Pb2GeO4 (Pnma) by PBEsol → directionally averaged hole effective mass (harmonic mean) 1.320 m_0
Cd2HfTiO6 (R3) by DSH → calculated min. direct gap 5.508 eV